Task: estimate the rev-vdW-DF2 result for the band of the O-H stretch of hydrogen-bonded OH bonded to Si (the higher in wavenumber of 2 such; 2 modes per cell) at the reacting site before the step O-H* + HfCl4 → O-HfCl3* + HCl on alpha-quartz SiO₂(0001) carrying 9.7 geminal silanols per square nanometre (computational cell 1.4 nm² in area) (remark: such values missed their lab check in r2SCAN+rVV10).
Answer: harmonic wavenumber (intensity-weighted mean) 3412 cm-1

Q: What does r²SCAN+rVV10 give for the band of the scissor of CH2 bonded to C and three Mo (one mode per cell) at the reacting site before the step Et* → CH2=CH2* + H* (earlier: Et is adsorbed alone) on bare Mo(110) (1.1 nm² cell) (remark: such values missed their lab check in r2SCAN+rVV10)?
A: The harmonic wavenumber is 1313 cm-1 and the harmonic wavenumber with D in place of H is 992 cm-1.

Q: What does r²SCAN+rVV10 give for the band of the C-C stretch of CH bonded to two C and Ru (mixed with the bend of CH bonded to two C and two Ru; the 2nd highest in wavenumber of 4 such; one mode per cell) at the reacting site after the step RuCp2 → C10H9Ru* + H* (RuCp2 dissociates at a C-H bond of a ring) on bare Ru(0001) (1.0 nm² cell) (remark: such values missed their lab check in r2SCAN+rVV10; the product may have lower forms)?
A: The harmonic wavenumber is 1306 cm-1 and the harmonic wavenumber with D in place of H is 1218 cm-1.

Q: What does rev-vdW-DF2 give for the band of the Si-N stretch of NH2 bonded to Si (the lower in wavenumber of 2 such; one mode per cell) at the reacting site after the step N-HfCl(NH2)2* + NH3 → N-Hf(NH2)3* + HCl (earlier: HfCl4 binds at N-H and loses Cl as HCl, then NH3 replaces the grafted group's Cl with NH2, releasing HCl (twice)) on NH₂/NH-terminated β-Si₃N₄(0001) (6.0 NH₂ nm⁻², 6.0 NH nm⁻²) (computational cell 1.5 nm² in area) (remark: such values missed their lab check in r2SCAN+rVV10; the product may have lower forms; less sure, as it couples to atoms that were held)?
A: The harmonic wavenumber is 782 cm-1.

Q: What does DFT (PBEsol) give for the band of the torsion of OH bonded to Hf (mixed with the Hf-O stretch of OH bonded to Hf; motion of the slab's own bonds; 3 modes per cell) at the reacting site before the step O-H* + HfI4 → O-HfI3* + HI on hydroxylated (1̄11) face of monoclinic-phase HfO₂ with singly coordinated OH at 2.3 nm⁻² and bridging OH at 2.3 nm⁻² (computational cell 1.3 nm² in area) (remark: such values missed their lab check in r2SCAN+rVV10; less sure, as it couples to atoms that were held)?
A: The harmonic wavenumber (intensity-weighted mean) is 524 cm-1.

Task: estimate the rev-vdW-DF2 result for the band of the torsion of CH3 bonded to C (mixed with the motion of the slab's own bonds; one mode per cell) at the reacting site after the step Si-H* + Hf(NEtMe)4 → Si-Hf(NEtMe)3* + HNEtMe on Si0.5Ge0.5(100)-(2×1), with one H on each dimer atom (1.2 nm² cell) (remark: one random arrangement of the alloy; the product may have lower forms; less sure, as it couples to atoms that were held).
Answer: harmonic wavenumber 301 cm-1

Q: What does r²SCAN+rVV10 give for the band of the skeletal bend at N bonded to two C and two Ir (mixed with the rock of CH3 bonded to N; the highest in wavenumber of 3 such; one mode per cell) at the reacting site after the step Ti(NMe2)4 → Ti(NMe2)3* + NMe2* on bare Ir(111) (1.0 nm² cell) (remark: such values missed their lab check in r2SCAN+rVV10; the product may have lower forms)?
A: The harmonic wavenumber is 539 cm-1 and the harmonic wavenumber with D in place of H is 461 cm-1.

Q: What does r2SCAN meta-GGA give for a pair made of chlorine at the carbon position and phosphorus at the carbon position in 4H-SiC (4H polytype, charge 0, Cs symmetry, local vibrational mode: the 2nd highest of 3, in a phonon gap) (remark: its lab check passed, but had no case like this)?
A: The harmonic wavenumber is 664 cm-1.

Task: estimate the r2SCAN meta-GGA result for a pair made of a vacancy on the yttrium sublattice and the hydrogen interstitial in C-type Y₂O₃ (charge -2, C1 symmetry, local vibrational mode: the 3rd highest of 3 found about its light atoms, a bend or wag of H across its bond to O) (remark: its lab check passed, but had no case like this).
Answer: harmonic wavenumber 658 cm-1 and harmonic wavenumber (¹⁸O in place of ¹⁶O at a nearby O) 654 cm-1

Task: estimate the r²SCAN+rVV10 result for the band of the Si-O stretch of O bonded to Ga and Si (mixed with the Ga-O stretch of O bonded to Ga and Si; one mode per cell) at the reacting site after the step O-H* + SiMe3(NMe2) → O-SiMe3* + HNMe2 on OH-terminated amorphous InGaZnO₄ (6.9 OH nm⁻²) (computational cell 1.2 nm² in area) (remark: such values missed their lab check in r2SCAN+rVV10; one small patch, and a learned potential made the glass; the product may have lower forms).
Answer: harmonic wavenumber 1002 cm-1

Task: estimate the RPBE at r²SCAN's lattice result for a pair made of carbon at the aluminum position and carbon at the aluminum position in α-Al₂O₃ (charge +4, Ci symmetry, local vibrational mode: the highest of 6, shared by the defect's C and C) (remark: its lab check passed, but had no case like this).
Answer: harmonic wavenumber 1470 cm-1

Q: What does rev-vdW-DF2 give for the band of the bend of OH bonded to three La (the highest in wavenumber of 3 such; one mode per cell) at the reacting site before the step O-H* + MoO2Cl2 → O-MoO2Cl* + HCl on hydroxylated h-La₂O₃(0001) slab carrying 10.0 OH groups per nm² (computational cell 1.2 nm² in area) (remark: such values missed their lab check in r2SCAN+rVV10; one of several forms of this termination)?
A: The harmonic wavenumber is 731 cm-1.